DFT results

* (101) surface of α-cristobalite SiO2 with 4.9 Q³ silanols/nm², band of the N-H stretch of NH bonded to Hf and N (one mode per cell) at the reacting site after the step O-HfCl3* + N2H4 → O-HfCl2(NHNH2)* + HCl (earlier: HfCl4 binds at O-H and loses Cl as HCl), cell area 1.6 nm²: r2SCAN+rVV10 (remark: the product may have lower forms) mean length of the stretching bonds 1.015 Å, Cartesian force constant between the bond's two atoms (along the bond) 41.5 eV/Å²
* W (Im-3m), Pb substituting for W at the (112) coherent twin boundary: PBEsol on r2SCAN geometries (remark: not checked against measurements) segregation energy (on the site nearest the fault plane, negative if bound) -0.336 eV, segregation energy (on the lowest site near the fault, negative if bound) -0.521 eV
* ZnSe, As substitutional on Zn (As(Zn)): HSE06 hybrid DFT (remark: the host's gap may be too narrow) transition level above valence band (+1/0) 1.68 eV, transition level below conduction band (+1/0) 0.74 eV, transition level above valence band (0/-1) 2.17 eV, transition level below conduction band (0/-1) 0.25 eV; vs experiment: ZnSe (F-43m): defect level above the valence band 110 meV (for As, acceptor)
* surface reaction CCHCHC(C)O_ads → CCHCHCC_ads + O_ads on single-crystal Rh(211): harmonic transition-state theory on RPBE//rev-vdW-DF2 log10 of the forward rate constant in s⁻¹ (200 °C) -1.9, log10 of the forward rate constant in s⁻¹ (300 °C) 0.8, log10 of the forward rate constant in s⁻¹ (400 °C) 2.7, log10 of the backward rate constant in s⁻¹ (300 °C, per site at unit coverages) 0.9
* reactant complex of the gas-phase reaction Ru(cymene) + Si(NH2)4 → RuH(NHSi(NH2)3)(cymene), triplet; second reactant: a molecular model of an amino group; surface modeled: silicon nitride; cymene: p-cymene: ωB97M-V//ωB97X-D3(BJ) (ωB97X-V for some structures) (remark: not checked against measurements) enthalpy at 298 K relative to the separated reactants -110.3 kJ/mol
* isolated neutral Na–As atom pair, most stable electronic state found, E = 0 for the dissociated atoms: scalar-relativistic r2SCAN (remark: not checked against measurements) interaction energy (1.1 Å apart) 38.03 eV, interaction energy (1.2 Å apart) 25.65 eV, interaction energy (1.3 Å apart) 17.82 eV, interaction energy (1.4 Å apart) 12.66 eV, interaction energy (1.5 Å apart) 9.153 eV, interaction energy (1.6 Å apart) 6.668 eV
* bare anatase TiO2(101), C atom (in C6H18HfN3; bonded to 3 H and N; one of 6 alike) of the adsorbed product of the step Hf(NMe2)4 → Hf(NMe2)3* + NMe2*, coverage 0.86 per nm²: r2SCAN on r2SCAN+rVV10 geometries (remark: the product may have lower forms) Bader charge of C (ground state) 0.27 e, Bader charge of C (with the core hole, counting its charge) -0.78 e, adsorbate's gain of Bader electrons with the core hole (which overstates the charge transfer) 0.20, range of the initial-state C 1s shifts over the like atoms (highest less lowest) 0.40 eV
* reactant-side complex (gas-phase ligand exchange, Co(CH2CHCH2)(CO)3 + AlH3 → CoH(CO)3 + AlH2(CH2CHCH2)), singlet state: ωB97X-D3(BJ) Al-C distance (bond that the reaction forms) 2.98 Å, Al-C Mayer bond order (bond that the reaction forms) 0.06